{"formula": "gas-phase reaction SbCl3(NCMe) → SbCl3 + MeCN", "case": "NCMe: acetonitrile", "xc": "ωB97M-V//PBE0-D3(BJ)", "remark": "not checked against measurements; a ligand is only loosely held", "ΔH_diss(298 K) of the bond [kJ/mol]": 30.0, "free energy change ΔG for the reaction at 298 K, 1 bar [kJ/mol]": -5, "free energy change ΔG for the reaction at 500 K, 1 bar [kJ/mol]": -33, "free energy change ΔG for the reaction at 700 K, 1 bar [kJ/mol]": -61}
{"formula": "α-cristobalite SiO2(101) with 4.9 single silanols per nm²", "case": "O atom (in C4H10AlO4; bonded to C and O) of the adsorbed product of the step O-AlMe(OiPr)* + O3 → O-AlMe(OCMe2-OOOH)* (earlier: AlMe2(OiPr) monomer binds at O-H and loses Me as CH4), coverage 0.61 per nm²", "xc": "HSE06 ΔSCF on r2SCAN+rVV10 geometries", "remark": "not checked against measurements; the product may have lower forms", "O 1s core-level shift (CLS) from O bonded to O in the free O₃ molecule [eV]": -2.91}
{"formula": "antipolar orthorhombic Pbca HfO₂ with a calcium cation fraction of 3.12% and a compensating oxygen-vacancy concentration of 1.56% of O sites", "case": "clamped to the polar phase's (111) plane at +3% biaxial strain, in its own lowest orientation, one quasi-random Hf31CaO63 cell", "xc": "r2SCAN+rVV10", "volume per cation site [Å^3]": 34.38, "average in-plane stress (positive = tensile, negative = compressive) [GPa]": 10.8}
{"formula": "Si(111) with one H on each top Si atom", "case": "etch step (*Si)2SiF2 + HF(g) + NH3(g) → (*Si)SiF3 + *SiH + NH3(g) (HF breaking the Si-Si back bond, with NH3 as the proton's relay; once the site has reacted with 1 HF), 1.15 nm² cell", "xc": "r2SCAN+rVV10", "equilibrium length of the newly formed Si-F bond in the optimized product structure [Å]": 1.59, "equilibrium length of the newly formed Si-H bond in the optimized product structure [Å]": 1.48}
{"formula": "h-boron nitride", "sg": "P6₃/mmc", "case": "lead on the boron site (Pb_B)", "xc": "r2SCAN+rVV10", "number of unpaired electrons per defect of charge +1": 0.0, "number of unpaired electrons per defect of charge 0": 1, "number of unpaired electrons per defect of charge -1": 0.0}
{"formula": "wurtzite aluminum nitride", "case": "native nitrogen interstitial (Nᵢ), charge -2, spin 1/2, about Cs symmetry, nucleus: Al with 4 N at 1.75 to 1.92 Å, 1.75 Å from the atom with the most spin", "xc": "r2SCAN on HSE06 geometries", "remark": "this charge is never the stable one", "²⁷Al quadrupolar coupling constant [MHz]": -9.82, "net unpaired spin inside the atomic Voronoi polyhedron [electrons]": 0.001}
{"formula": "gas-phase DEA reaction MnOBr₂ + e⁻ → MnBr₂⁻ + O", "xc": "PBE0-D3(BJ)//ωB97X-D3(BJ)", "remark": "not checked against measurements", "thermodynamic threshold (T = 0 K) [eV]": 0.88}
{"formula": "a free-standing (001) film of 6 cation layers cut from polar orthorhombic (Pca21) HfO2", "case": "polar axis c, at +3% biaxial strain, with 1 × (OH⁻ added on the positive face and H⁺ added on the negative face) per 28 Å² cell", "xc": "HSE06 on r2SCAN+rVV10 geometries", "remark": "not checked against measurements", "surface energy per unit area (mean of both faces, relative to the equally strained crystal and free H2O at 0 K) [J/m2]": 1.24, "energy relative to the bulk monoclinic (P21/c) phase without strain and free H2O at 0 K [meV per cation]": 508.6, "bulk energy change from the unstrained monoclinic (P21/c) phase to the parent crystal at the slab's strain [meV per cation]": 149.7}
{"formula": "amorphous In-Ga-Zn oxide (In:Ga:Zn = 2:1:1)", "case": "Zn atom (bonded to 4 O; 3.05 Å from the defect) at interstitial H (charge -1; as H on metal; nearest metals In at 1.8 Å, In at 2.3 Å, Zn at 2.4 Å, Zn at 3.0 Å and Zn at 3.1 Å)", "xc": "r²SCAN", "remark": "not checked against measurements; a learned potential made the glass; usually not the lowest form at this charge; without the cell's charged background, about 0.2 eV higher per unit of positive charge; with the core hole its sign may differ", "initial-state Zn 1s core-level binding energy shift relative to the Zn average in the defect-free film [eV]": -0.24, "initial-state contribution to the Zn 1s binding energy shift, referenced to the same atom with no defect present [eV]": -0.28}
{"formula": "the aqueous cleavage of the Si-O bond of Si(OH)3-OH by HF", "case": "1 further explicit water, etchant at 1 mol/L, an alternative to the lowest path found, associative path", "xc": "DLPNO-CCSD(T)/CBS//B3LYP-D4 plus ωB97M-V/SMD solvation", "remark": "this method missed its lab check", "ΔG‡ at 25 °C (maximum rise in G from the reactants or any prior minimum) [kJ/mol]": 87.5}
{"formula": "gas-phase reaction Ta(CF3)Cl4 → Ta(CF3)Cl3 + Cl", "xc": "PBE0-D3(BJ)", "ΔH_diss(298 K) of the bond [kJ/mol]": 362.1, "reaction entropy at 298 K and 1 bar [J/(mol K)]": 149}
{"formula": "Ti(0001) with a terrace Cl density of 5.1 per nm²", "case": "etch step *TiCl3 + *Cl → TiCl4(g) (the Ti is an adatom, and takes Cl from the terrace), 1.19 nm² cell", "xc": "RPBE//r2SCAN+rVV10", "remark": "not checked against measurements; its electronic state is in doubt; r2SCAN+rVV10's magnetism here may be an artefact", "reaction energy including product desorption [eV]": 2.99, "ΔE_rxn before desorption of the products [eV]": 0.19, "reaction energy of the product desorption step [eV]": 2.79}
{"formula": "CsCl-type CuSc", "case": "r2SCAN structure", "xc": "r2SCAN + Boltzmann transport with a constant mean free path", "remark": "not checked against measurements", "Δρ⊥/ρ0 (orbital, averaged over three axes, Bλ = 100 T·nm) [%]": 0.81, "Δρ⊥/ρ0 (orbital, averaged over three axes, Bλ = 1000 T·nm) [%]": 18, "orbital Δρ/ρ (B ∥ I, three-axis average, Bℓ = 100 T nm) [%]": 0.35, "orbital Δρ/ρ (B ∥ I, three-axis average, Bℓ = 1000 T nm) [%]": 6.5}
{"formula": "Sc at the Σ5 (210)[001] symmetric tilt grain boundary in fcc Rh", "case": "substituting for Rh 1.9 Å from the boundary plane, one solute atom per 0.81 nm²", "xc": "r²SCAN", "remark": "this method missed its lab check", "solute binding energy relative to a substitutional site in bulk Rh, negative if bound [eV]": -0.49}
{"formula": "amorphous indium gallium zinc oxide with an atomic ratio of In:Ga:Zn = 1:3:2", "case": "O atom (bonded to 2 Ga and 1 Zn at 1.86 to 1.93 Å), defect-free, quenched sample 5", "xc": "r2SCAN with semicore states", "remark": "such values missed their lab check; a learned potential made the glass", "electric quadrupole coupling constant C_Q of the O-17 nucleus [MHz]": 4.87}
{"formula": "tetragonal (P42/nmc) ZrO2 with Y on 3.12% of the cation sites and F on 1.56% of the anion sites", "case": "stress-free, one quasi-random Zr31YO63F cell", "xc": "r²SCAN", "remark": "not checked against measurements", "mean optical dielectric constant": 5.01}